We ran OFR2 on YTiB4 [P6/mmm] and found that its V/N is 10.1 Å³/atom.
When K₃Sc₃Se₂STe₃ [Cm] (+1.6% uniaxial strain along [100]) is calculated with GGA-PBEsol, the calculated energy band gap is 0.68 eV.
When Ca2As2O7 [C2/m] (on the lattice of Ca2Ta2O7) is calculated with GGA-PBEsol, the lowest ω_opt(Γ) (< 0 if imaginary) is -91.84 cm-1, the mean clamped-ion dielectric constant is 3.087 and the zero-frequency electronic refractive index (directional average) is 1.757.
We ran r²SCAN on burnt lime [P6₃/mmc] and found that its K_0 is 94 GPa. In the lab, CaO (Fm-3m) shows a bulk modulus of 114 GPa.
When Ta₂PtPd [Cmmm] is calculated with GGA-PBEsol, the Poisson's ratio (Hill) is 0.313, the longitudinal wave velocity of the polycrystalline aggregate is 4.760 km/s, the v_t (polycrystal) is 2.484 km/s and the θ_D^el is 329.5 K.
When CaGeF₆ [Fm3̄m] is calculated with DFT-LDA, the mean clamped-ion dielectric constant is 1.923, the zero-frequency electronic refractive index (directional average) is 1.387 and the refractive index difference n_e − n_o is 0.000.
We ran HSE03 on Mn₂FeSn [F4̄3m] and found that its lowest ω_opt(Γ) (< 0 if imaginary) is 121.5 cm-1.
When KBaV₂O₆ [Fm3̄m] is calculated with GAM, the calculated energy band gap is 0.00 eV.
When 1T-HfSe2 [P-3m1] (-0.5% uniaxial strain along [11-20]) is calculated with r²SCAN+D3(BJ), the V/N is 25.0 Å³/atom.
We ran HSE on ZrAuGa [F4̄3m] and found that its calculated energy band gap is 0.93 eV.
When CsNaCrCl₆ [P312] (on the lattice of CsNaMoCl6) is calculated with MVS, the calculated energy band gap is 0.00 eV.
We ran r²SCAN on Ca₂Os₂Ge₂C [C2/m] and found that its N(E) within ~0.4 eV of E_F is 0.332 states/eV per atom.